near-interface O vacancy in interface model 3 of SiO2 on Si(001), 2.0 Å into the amorphous SiO2 from interface 1, total charge 0, reaction: Si-Si + H2O → Si-OH + H-Si; r²SCAN (remark: one path at one site in one model; only H's modes are counted, with one too many at the saddle; not checked against measurements); zero-point vibrational energy (ZPVE) correction to the forward barrier height, with H -0.125 eV; zero-point energy contribution to the forward reaction barrier for deuterium -0.089 eV; zero-point shift of the backward barrier, protium -0.027 eV; ΔZPE‡_rev (D) -0.019 eV; zero-point energy contribution to ΔE of reaction, with hydrogen -0.099 eV; ZPE(final state) − ZPE(initial state), D isotope -0.070 eV
In-centred dangling bond with As₂O₂ back-bonding near the In-terminated InAs(001)/Al2O3 interface, 1.0 Å into the InAs from interface 1, the upper cation-terminated (001) face of InAs against Al2O3, total charge +1, reaction: In-H + H in a bond of the channel → bare In + H2; r²SCAN (remark: one path at one site in one model; the bonds that change differ from those named; may include a change elsewhere in the stack; only H's modes are counted; not checked against measurements); zero-point vibrational energy (ZPVE) correction to the forward barrier height, with H -0.090 eV; zero-point energy contribution to the forward reaction barrier for deuterium -0.064 eV; zero-point shift of the backward barrier, protium -0.131 eV; ΔZPE‡_rev (D) -0.092 eV; zero-point energy contribution to ΔE of reaction, with hydrogen 0.040 eV; ZPE(final state) − ZPE(initial state), D isotope 0.028 eV